Computed values

Ir1 O2 (space group P4₂/mnm), substitutional Pt on the Ir site (PtIr), chemical-potential range limited by precipitation of the pure elements or by vacancies forming spontaneously, without other compounds as competing phases
functional: optB86b-vdW on r2SCAN geometries
remark: not checked against measurements
defect formation energy of dissolved Pt, Ir-rich chemical potentials, bulk Pt reference: 1.11 eV
defect formation energy of dissolved Pt, O-rich chemical potentials, bulk Pt reference: -1.72 eV

thermal MoSi₂ ALD on the Si termination of hexagonal MoSi₂(10-11) with Mo(PF₃)₆ in the first half-cycle and SiH₃Cl in the second, doses: 10 Pa for 2 s then 100 Pa for 10 s, with 5 s purges
functional: a mean-field microkinetic model on optB88-vdW//rev-vdW-DF2 (worse than guessing on published processes)
remark: this model missed its lab check; no growth of MoSi2; that may be false, as this functional puts deposition too far uphill
net growth per cycle (GPC) of Mo at 400 °C: 0.00 atoms/nm²
net growth per cycle (GPC) of Si at 400 °C: 0.00 atoms/nm²

reaction Ni(acac)2(g) + 23 O3(g) → Ni(s) + 10 CO2(g) + 23 O2(g) + 7 H2O(g), acac: acetylacetonate
functional: rev-vdW-DF2
remark: this method missed its lab check, putting depositions too far uphill
reaction energy without zero-point or thermal corrections: -77.29 eV
ΔG at 200 °C with each gas at 1 bar: -88.03 eV
ΔG at 300 °C with each gas at 1 bar: -90.32 eV
ΔG at 400 °C with each gas at 1 bar: -92.56 eV

Sn diffusion along the coincidence interface of Cu(111) with C-terminated 3C-SiC(-1-1-1), matched at 13:9 surface cells, rotated by 13.9°, SiC strained by -1.4% and -1.4%
functional: RPBE
remark: the same calculation in r2SCAN missed its lab check; an idealized interface
ΔE_seg (reference: most stable solute site in bulk Cu, negative = segregation favored): -0.31 eV